Calculated properties

Calculations on gaseous NiCl2(OH2) (name: aquadichloronickel) with binary-encounter-Bethe (BEB) theory on G0W0 levels//ωB97X-D3(BJ) (remark: not checked against measurements) yield a 100 eV total electron ionisation (EI) cross-section of 12.1 Å², a 200 eV total electron ionisation (EI) cross-section of 10.2 Å², a 500 eV total electron ionisation (EI) cross-section of 6.44 Å² and a 1000 eV total electron ionisation (EI) cross-section of 4.04 Å². Calculations on gaseous Hf(OH)4 (name: tetrahydroxohafnium) with binary-encounter-Bethe (BEB) theory on G0W0 levels//ωB97X-D3(BJ) (remark: not checked against measurements) yield a 100 eV total electron ionisation (EI) cross-section of 12.7 Å², a 200 eV total electron ionisation (EI) cross-section of 10.8 Å², a 500 eV total electron ionisation (EI) cross-section of 6.67 Å² and a 1000 eV total electron ionisation (EI) cross-section of 4.13 Å². Calculations on gaseous Ta(NEt)Cl3 (name: trichloro(ethylimido)tantalum) with binary-encounter-Bethe (BEB) theory on G0W0 levels//ωB97X-D3(BJ) (remark: not checked against measurements) yield a 100 eV total electron ionisation (EI) cross-section of 21.6 Å², a 200 eV total electron ionisation (EI) cross-section of 16.9 Å², a 500 eV total electron ionisation (EI) cross-section of 9.81 Å² and a 1000 eV total electron ionisation (EI) cross-section of 5.91 Å². Calculations on gaseous AlH2(OMe) (name: dihydrido(methoxo)aluminium) with binary-encounter-Bethe (BEB) theory on G0W0 levels//ωB97X-D3(BJ) (remark: not checked against measurements) yield a 100 eV total electron ionisation (EI) cross-section of 8.23 Å², a 200 eV total electron ionisation (EI) cross-section of 6.49 Å², a 500 eV total electron ionisation (EI) cross-section of 3.79 Å² and a 1000 eV total electron ionisation (EI) cross-section of 2.29 Å². Calculations on gaseous Si(iBu)Cl3 (name: trichloro(isobutyl)silane) with binary-encounter-Bethe (BEB) theory on G0W0 levels//ωB97X-D3(BJ) (remark: not checked against measurements) yield a 100 eV total electron ionisation (EI) cross-section of 23.3 Å², a 200 eV total electron ionisation (EI) cross-section of 18.1 Å², a 500 eV total electron ionisation (EI) cross-section of 10.4 Å² and a 1000 eV total electron ionisation (EI) cross-section of 6.23 Å². Calculations on gaseous WCl5(OSiMe3) (name: pentachloro(trimethylsiloxo)tungsten) with binary-encounter-Bethe (BEB) theory on G0W0 levels//ωB97X-D3(BJ) (remark: not checked against measurements) yield a 100 eV total electron ionisation (EI) cross-section of 35.0 Å², a 200 eV total electron ionisation (EI) cross-section of 27.2 Å², a 500 eV total electron ionisation (EI) cross-section of 15.7 Å² and a 1000 eV total electron ionisation (EI) cross-section of 9.45 Å². With binary-encounter-Bethe (BEB) theory on G0W0 levels//ωB97X-D3(BJ), we obtain for gaseous MoF2Cl3 (name: trichlorodifluoromolybdenum) (remark: not checked against measurements) a 100 eV total electron ionisation (EI) cross-section of 16.2 Å², a 200 eV total electron ionisation (EI) cross-section of 13.2 Å², a 500 eV total electron ionisation (EI) cross-section of 7.98 Å² and a 1000 eV total electron ionisation (EI) cross-section of 4.89 Å². With binary-encounter-Bethe (BEB) theory on G0W0 levels//ωB97X-D3(BJ), we obtain for gaseous GaCl2(OiPr) (name: dichloro(isopropoxo)gallium) (remark: not checked against measurements) a 100 eV total electron ionisation (EI) cross-section of 18.8 Å², a 200 eV total electron ionisation (EI) cross-section of 15.2 Å², a 500 eV total electron ionisation (EI) cross-section of 9.22 Å² and a 1000 eV total electron ionisation (EI) cross-section of 5.70 Å². Calculations on gaseous C2F2 (name: difluoroacetylene) with binary-encounter-Bethe (BEB) theory on G0W0 levels//ωB97X-D3(BJ) (remark: not checked against measurements) yield a 100 eV total electron ionisation (EI) cross-section of 5.68 Å², a 200 eV total electron ionisation (EI) cross-section of 5.01 Å², a 500 eV total electron ionisation (EI) cross-section of 3.22 Å² and a 1000 eV total electron ionisation (EI) cross-section of 2.03 Å². Calculations on gaseous Al(NCO)3 (name: tris(isocyanato)aluminium) with binary-encounter-Bethe (BEB) theory on G0W0 levels//ωB97X-D3(BJ) (remark: not checked against measurements) yield a 100 eV total electron ionisation (EI) cross-section of 15.6 Å², a 200 eV total electron ionisation (EI) cross-section of 13.2 Å², a 500 eV total electron ionisation (EI) cross-section of 8.14 Å² and a 1000 eV total electron ionisation (EI) cross-section of 5.04 Å².